DFT results

- Ba2Ag2AsBi (P-6m2, #187): LDA (remark: doubtful: it includes the strain energy of another functional's geometry) formation energy -0.69 eV per atom